{"formula": "PPtSe4", "sg": "C2/m", "xc": "r2SCAN+rVV10", "exfoliation energy [meV/Å²]": 21.8, "exfoliation energy E_exf [meV atom⁻¹]": 79, "exfoliation energy from a more stable stacking [meV/Å²]": 23.3, "N(EF) of the monolayer [per eV per atom]": 0.48, "monolayer work function [eV]": 4.90}
{"formula": "C14H9LaN2O10", "sg": "P-1", "xc": "r2SCAN+rVV10", "exfoliation energy [meV/Å²]": 23.4, "exfoliation energy E_exf [meV atom⁻¹]": 37, "single-layer ionization energy (IE) [eV]": 6.82, "monolayer electron affinity χ [eV]": 3.84}
{"formula": "S6Ta2Ti", "sg": "C2/m", "xc": "r2SCAN+rVV10", "exfoliation energy [meV/Å²]": 21.0, "exfoliation energy E_exf [meV atom⁻¹]": 69, "exfoliation energy from a more stable stacking [meV/Å²]": 22.8, "N(EF) of the monolayer [per eV per atom]": 0.41, "monolayer work function [eV]": 5.33}
{"formula": "Ag2RuBr6", "sg": "R-3", "xc": "r2SCAN+rVV10", "exfoliation energy [meV/Å²]": 16.2, "exfoliation energy E_exf [meV atom⁻¹]": 73, "monolayer work function [eV]": 6.20, "monolayer total magnetic moment [μB per formula unit]": 2}
{"formula": "C5H7N2O3PZn", "sg": "P21/c", "xc": "r2SCAN+rVV10", "exfoliation energy [meV/Å²]": 16.5, "exfoliation energy E_exf [meV atom⁻¹]": 15, "single-layer ionization energy (IE) [eV]": 5.00, "monolayer electron affinity χ [eV]": 1.59, "geometric thickness of one layer (without vdW radii) [Å]": 11.27}
{"formula": "CeCl6Cu2", "sg": "R3", "xc": "r2SCAN+rVV10", "exfoliation energy [meV/Å²]": 14.8, "exfoliation energy E_exf [meV atom⁻¹]": 59, "single-layer ionization energy (IE) [eV]": 6.54, "monolayer electron affinity χ [eV]": 5.93, "geometric thickness of one layer (without vdW radii) [Å]": 3.17}
{"formula": "vanadium(III) oxychloride", "sg": "Pmmn", "xc": "r2SCAN+U+rVV10", "exfoliation energy [meV/Å²]": 14.7, "exfoliation energy E_exf [meV atom⁻¹]": 31, "single-layer ionization energy (IE) [eV]": 6.67, "monolayer electron affinity χ [eV]": 5.07}
{"formula": "La2N", "sg": "R-3m", "xc": "r2SCAN+rVV10", "exfoliation energy [meV/Å²]": 86.6, "exfoliation energy E_exf [meV atom⁻¹]": 346, "N(EF) of the monolayer [per eV per atom]": 0.51, "monolayer work function [eV]": 3.38, "geometric thickness of one layer (without vdW radii) [Å]": 2.81}
{"formula": "BiCuP2Se6", "sg": "P-31c", "xc": "r2SCAN+rVV10", "exfoliation energy [meV/Å²]": 17.1, "exfoliation energy E_exf [meV atom⁻¹]": 63, "single-layer ionization energy (IE) [eV]": 5.29}
{"formula": "vanadium ditelluride", "sg": "C2/m", "xc": "r2SCAN+rVV10", "exfoliation energy [meV/Å²]": 21.8, "exfoliation energy E_exf [meV atom⁻¹]": 87, "N(EF) of the monolayer [per eV per atom]": 0.35, "monolayer work function [eV]": 5.01, "monolayer total magnetic moment [μB per formula unit]": 1.3}
{"formula": "Al2BaSr2", "sg": "Cmc21", "xc": "r2SCAN+rVV10", "exfoliation energy [meV/Å²]": 50.6, "exfoliation energy E_exf [meV atom⁻¹]": 157, "N(EF) of the monolayer [per eV per atom]": 1.00, "monolayer work function [eV]": 2.94, "geometric thickness of one layer (without vdW radii) [Å]": 10.00}
{"formula": "BaGaRh", "sg": "P4/nmm", "xc": "r2SCAN+rVV10", "exfoliation energy [meV/Å²]": 31.2, "exfoliation energy E_exf [meV atom⁻¹]": 103, "monolayer work function [eV]": 2.23, "geometric thickness of one layer (without vdW radii) [Å]": 4.96, "monolayer strain on release from the crystal [%]": -0.8}